Computed values

non-crystalline SiO₂ carrying 4.1 OH per nm² of surface, intact adsorbed iPrOH, adsorbed at a surface density of 0.69 × 10¹⁴ per cm² by r²SCAN on r²SCAN+rVV10 geometries (remark: one small patch, and a learned potential made the glass; the surface is metastable, as it has a lower form) → vacuum level with the adsorbate relative to that of the adsorbate-free surface -0.14 eV